Simulation summary

A sheet of TiSnS2TeSe was studied in PW91 (remark: doubtful: it includes the strain energy of another functional's geometry), where its E_mix (reference: TiSnS2Se2 and TiSnS2Te2 sheets of the same type) equals -0.575 meV per atom.